DFT results

BaLa2O4 (Fd-3m)
functional: r2SCAN
remark: without LO-TO splitting
top zone-centre optical mode: 488 cm-1